Computed values

SevenNet-0 (machine-learned potential) run on Mn3IrN (space group No. 221), (001) plane strained biaxially by +0.5% finished: E_strained − E_unstrained = 0.186 meV atom⁻¹, average of the two in-plane principal stresses (tension taken as positive) = 0.512 GPa
GGA-PBE run on HfTi3O8 (space group No. 10), (001) plane strained biaxially by -2.4% finished: E_strained − E_unstrained = 12.69 meV atom⁻¹, average of the two in-plane principal stresses (tension taken as positive) = -7.450 GPa
MACE-MPA-0 (machine-learned potential) run on rock salt LaN (space group No. 225), (001) plane strained biaxially by +2% finished: E_strained − E_unstrained = 8.505 meV atom⁻¹, average of the two in-plane principal stresses (tension taken as positive) = 3.477 GPa
PBE+D3(BJ) run on cristobalite-type BAsO4 (space group No. 82), (001) plane strained biaxially by +3% finished: E_strained − E_unstrained = 4.174 meV atom⁻¹, average of the two in-plane principal stresses (tension taken as positive) = 1.887 GPa
DFT-LDA run on 4H-ZnS (space group No. 186), (0001) plane strained biaxially by +1.6% finished: E_strained − E_unstrained = 5.025 meV atom⁻¹, average of the two in-plane principal stresses (tension taken as positive) = 2.631 GPa
DFT-LDA run on Al4PAs3 (space group No. 160), (0001) plane strained biaxially by -3% finished: E_strained − E_unstrained = 21.82 meV atom⁻¹, average of the two in-plane principal stresses (tension taken as positive) = -5.634 GPa
PBE+D3(BJ) run on CdCl2 (space group R-3m), -1% uniaxial strain along [11-20] finished: E_strained − E_unstrained = 0.438 meV atom⁻¹, longitudinal stress in uniaxial tension (+) or compression (−) = -0.443 GPa
MEAM (force field) run on L12 PdCu3 (space group Pm-3m), +2% biaxial strain in the (001) plane, other dimensions held finished: E_strained − E_unstrained = 9.440 meV atom⁻¹, average of the two in-plane principal stresses (tension taken as positive) = 5.963 GPa
GFN1-xTB (tight binding) run on TiO2 (space group P3121), -0.8% uniaxial strain along [1-100] finished: E_strained − E_unstrained = 0.156 meV atom⁻¹, longitudinal stress in uniaxial tension (+) or compression (−) = -0.368 GPa
rigid-ion Morse (force field) run on orthorhombic perovskite BaTiO3, (010) plane strained biaxially by -1% (remark: doubtful) finished: E_strained − E_unstrained = 2.830 meV atom⁻¹, average of the two in-plane principal stresses (tension taken as positive) = -3.600 GPa
GGA-PBEsol run on SnGeSb4Te8 (space group No. 8), under biaxial strain of +2.4% in the (001) plane, other dimensions fixed finished: E_strained − E_unstrained = 9.997 meV atom⁻¹, average of the two in-plane principal stresses (tension taken as positive) = 1.941 GPa
GGA-PBEsol run on CuCo2O2S2 (space group No. 74), +0.5% strain applied along the [001] axis finished: E_strained − E_unstrained = 0.071 meV atom⁻¹, longitudinal stress in uniaxial tension (+) or compression (−) = 0.485 GPa
optB88-vdW run on TiF2Br2 (space group No. 65), (010) plane strained biaxially by +0.8% finished: E_strained − E_unstrained = 1.535 meV atom⁻¹, average of the two in-plane principal stresses (tension taken as positive) = 1.224 GPa
WC run on SnF2 (space group No. 92), +1.6% strain along [100], no Poisson relaxation (remark: doubtful: it includes the strain energy of another functional's geometry) finished: E_strained − E_unstrained = 5.374 meV atom⁻¹
optB88-vdW run on Li4TaBiNb2O12 (space group No. 146), -1.5% strain applied along the [0001] axis (remark: doubtful: it includes the strain energy of another functional's geometry) finished: E_strained − E_unstrained = 3.291 meV atom⁻¹
vdW-DF run on ScAlGa2N4 (space group No. 160), (0001) plane strained biaxially by +0.8% finished: E_strained − E_unstrained = 2.014 meV atom⁻¹, average of the two in-plane principal stresses (tension taken as positive) = 3.793 GPa